According to ωB97X-D3(BJ), gaseous Ir(PF3)⁺ (triplet, cation of: (trifluorophosphine)iridium) has a Hirshfeld charge q(Ir) of 0.59 e, a net charge on the trifluorophosphine ligand from Hirshfeld population analysis of 0.41 e, a Hirshfeld spin population on the Ir atom of 1.95 and a Hirshfeld spin population on the trifluorophosphine ligand of 0.05.
According to ωB97X-D3(BJ), gaseous IrHCl⁺ (triplet, cation of: chlorohydridoiridium) has a Hirshfeld charge q(Ir) of 0.77 e, a Hirshfeld charge q(H) of 0.08 e, a Hirshfeld charge q(Cl) of 0.15 e, a Hirshfeld spin population on the Ir atom of 1.69, a Hirshfeld spin population on the H atom of -0.01 and a Hirshfeld spin population on the Cl atom of 0.32.
According to ωB97X-D3(BJ), gaseous IrCp (name: (cyclopentadienyl)iridium) has a Hirshfeld charge q(Ir) of 0.10 e, a total Hirshfeld charge of the cyclopentadienyl group of -0.10 e, a Hirshfeld spin population on the Ir atom of 1.60 and a Hirshfeld spin population of the cyclopentadienyl (Cp) group of 0.40.
According to ωB97X-D3(BJ), gaseous Ir(acac)(C2H4)⁻ (doublet, anion of: (acetylacetonato)(ethylene)iridium) has a Hirshfeld charge q(Ir) of -0.02 e, a q_Hirshfeld(acac) of -0.52 e, a Hirshfeld group charge of the ethene (C2H4) moiety of -0.46 e, a Hirshfeld spin population on the Ir atom of 0.97, a Hirshfeld spin population on the acetylacetonato ligand of 0.03 and a Hirshfeld spin population on the ethylene ligand of 0.00.
According to ωB97X-D3(BJ), gaseous Ir(CO) (name: carbonyliridium) has a Hirshfeld charge q(Ir) of 0.06 e, a Hirshfeld charge of the carbonyl ligand of -0.06 e, a Hirshfeld spin population on the Ir atom of 1.03 and a Hirshfeld spin density on the CO ligand of -0.03.
According to ωB97X-D3(BJ), gaseous Ir(OAc)2⁺ (triplet, cation of: bis(acetato)iridium) has a Hirshfeld charge q(Ir) of 0.67 e, a Hirshfeld charge on each acetato ligand of 0.17 e, a Hirshfeld spin population on the Ir atom of 1.71 and a Hirshfeld spin population on each acetato ligand of 0.14.
At the ωB97X-D3(BJ) level, gaseous Ir(allyl)2 (name: bis(allyl)iridium) shows a Hirshfeld charge q(Ir) of 0.15 e, a Hirshfeld charge on each allyl ligand of -0.08 e, a Hirshfeld spin population on the Ir atom of 0.83 and a Hirshfeld spin population on each allyl ligand of 0.09.
According to ωB97X-D3(BJ), gaseous IrCp(CNMe)⁺ (doublet, cation of: (cyclopentadienyl)(methyl isocyanide)iridium) has a Hirshfeld charge q(Ir) of 0.30 e, a total Hirshfeld charge of the cyclopentadienyl group of 0.39 e, a Hirshfeld charge on the methyl isocyanide ligand of 0.31 e, a Hirshfeld spin population on the Ir atom of 0.64, a Hirshfeld spin population of the cyclopentadienyl (Cp) group of 0.26 and a Hirshfeld spin population on the methyl isocyanide ligand of 0.10.
At the ωB97X-D3(BJ) level, gaseous IrCp(C4H6) (name: (butadiene)(cyclopentadienyl)iridium) shows a Hirshfeld charge q(Ir) of 0.15 e, a total Hirshfeld charge of the cyclopentadienyl group of 0.00 e and a Hirshfeld charge on the butadiene ligand of -0.15 e.
At the ωB97X-D3(BJ) level, gaseous IrO3 (name: iridium trioxide) shows a Hirshfeld charge q(Ir) of 0.64 e, a lowest net atomic charge on O from Hirshfeld population analysis of -0.22 e, a most positive Hirshfeld charge on a single O atom of -0.20 e, a Hirshfeld spin population on the Ir atom of 0.36, a min. Hirshfeld spin on one O atom of -0.27 and a highest O Hirshfeld spin population of 0.46.
At the ωB97X-D3(BJ) level, gaseous IrF⁺ (quartet, cation of: iridium monofluoride) shows a Hirshfeld charge q(Ir) of 1.07 e, a Hirshfeld charge q(F) of -0.07 e, a Hirshfeld spin population on the Ir atom of 2.72 and a Hirshfeld spin population on the F atom of 0.28.
According to ωB97X-D3(BJ), gaseous Ir(acac)2 (name: bis(acetylacetonato)iridium) has a Hirshfeld charge q(Ir) of 0.19 e, a Hirshfeld charge on each acetylacetonato ligand of -0.10 e, a Hirshfeld spin population on the Ir atom of 0.85 and a Hirshfeld spin population on each acetylacetonato ligand of 0.07.
At the ωB97X-D3(BJ) level, gaseous IrHCl⁻ (triplet, anion of: chlorohydridoiridium) shows a Hirshfeld charge q(Ir) of -0.34 e, a Hirshfeld charge q(H) of -0.19 e, a Hirshfeld charge q(Cl) of -0.47 e, a Hirshfeld spin population on the Ir atom of 1.91, a Hirshfeld spin population on the H atom of 0.01 and a Hirshfeld spin population on the Cl atom of 0.07.
At the ωB97X-D3(BJ) level, gaseous IrO2I2⁺ (singlet, rearranged, cation of: diiododioxoiridium) shows a Hirshfeld charge q(Ir) of 0.58 e, a Hirshfeld charge per O atom of -0.14 e, a lowest net atomic charge on I from Hirshfeld population analysis of 0.25 e and a most positive Hirshfeld charge on a single I atom of 0.45 e.
At the ωB97X-D3(BJ) level, gaseous Ir(MeCp) (name: (methylcyclopentadienyl)iridium) shows a Hirshfeld charge q(Ir) of 0.03 e, a net Hirshfeld charge on the C₅H₄Me ligand of -0.03 e, a Hirshfeld spin population on the Ir atom of 1.61 and a Hirshfeld spin population (Nα − Nβ) of the CpMe moiety of 0.39.
At the ωB97X-D3(BJ) level, gaseous Ir(MeCp)(CO)⁻ (doublet, anion of: carbonyl(methylcyclopentadienyl)iridium) shows a Hirshfeld charge q(Ir) of -0.15 e, a net Hirshfeld charge on the C₅H₄Me ligand of -0.46 e, a Hirshfeld charge of the carbonyl ligand of -0.39 e, a Hirshfeld spin population on the Ir atom of 0.69, a Hirshfeld spin population (Nα − Nβ) of the CpMe moiety of 0.15 and a Hirshfeld spin density on the CO ligand of 0.15.
At the ωB97X-D3(BJ) level, gaseous Ir(CO)4 (name: tetracarbonyliridium) shows a Hirshfeld charge q(Ir) of -0.01 e, a Hirshfeld charge q(CO) of each carbonyl ligand of 0.00 e, a Hirshfeld spin population on the Ir atom of 0.28 and a Hirshfeld spin density on each carbonyl ligand of 0.18.
According to ωB97X-D3(BJ), gaseous Ir(CO)(CNMe)⁺ (singlet, cation of: carbonyl(methyl isocyanide)iridium) (remark: a ground state's spin is unsure; the ion may have a lower form) has a Hirshfeld charge q(Ir) of 0.44 e, a Hirshfeld charge of the carbonyl ligand of 0.16 e and a Hirshfeld charge on the methyl isocyanide ligand of 0.40 e.
According to ωB97X-D3(BJ), gaseous Ir(EtCp)(C2H4)⁺ (doublet, cation of: (ethylcyclopentadienyl)(ethylene)iridium) has a Hirshfeld charge q(Ir) of 0.33 e, a stockholder (Hirshfeld) charge on the ethylcyclopentadienyl ligand of 0.52 e, a Hirshfeld group charge of the ethene (C2H4) moiety of 0.15 e, a Hirshfeld spin population on the Ir atom of 0.63, a Hirshfeld spin population on the ethylcyclopentadienyl ligand of 0.22 and a Hirshfeld spin population on the ethylene ligand of 0.15.
At the ωB97X-D3(BJ) level, gaseous Ir(acac)(C2H4) (name: (acetylacetonato)(ethylene)iridium) shows a Hirshfeld charge q(Ir) of 0.18 e, a q_Hirshfeld(acac) of -0.07 e and a Hirshfeld group charge of the ethene (C2H4) moiety of -0.11 e.
At the ωB97X-D3(BJ) level, gaseous IrCp(CO)(NMe3)⁺ (doublet, cation of: carbonyl(cyclopentadienyl)(trimethylamine)iridium) shows a Hirshfeld charge q(Ir) of 0.20 e, a total Hirshfeld charge of the cyclopentadienyl group of 0.32 e, a Hirshfeld charge of the carbonyl ligand of 0.07 e, a Hirshfeld charge on the trimethylamine ligand of 0.41 e, a Hirshfeld spin population on the Ir atom of 0.57 and a Hirshfeld spin population of the cyclopentadienyl (Cp) group of 0.27.
At the ωB97X-D3(BJ) level, gaseous IrCp⁻ (quartet, anion of: (cyclopentadienyl)iridium) shows a Hirshfeld charge q(Ir) of -0.45 e, a total Hirshfeld charge of the cyclopentadienyl group of -0.55 e, a Hirshfeld spin population on the Ir atom of 2.54 and a Hirshfeld spin population of the cyclopentadienyl (Cp) group of 0.47.
According to ωB97X-D3(BJ), gaseous IrF3(OH)⁻ (triplet, anion of: trifluoro(hydroxo)iridium) has a Hirshfeld charge q(Ir) of 0.28 e, a lowest net atomic charge on F from Hirshfeld population analysis of -0.35 e, a most positive Hirshfeld charge on a single F atom of -0.34 e, a Hirshfeld charge on the hydroxyl group of -0.25 e, a Hirshfeld spin population on the Ir atom of 1.57 and a min. Hirshfeld spin on one F atom of 0.06.
According to ωB97X-D3(BJ), gaseous IrI(CO) (name: carbonyliodoiridium) (remark: a ground state's spin is unsure) has a Hirshfeld charge q(Ir) of 0.24 e, a Hirshfeld charge q(I) of -0.24 e, a Hirshfeld charge of the carbonyl ligand of 0.00 e, a Hirshfeld spin population on the Ir atom of 1.92, a Hirshfeld spin population on the I atom of 0.05 and a Hirshfeld spin density on the CO ligand of 0.03.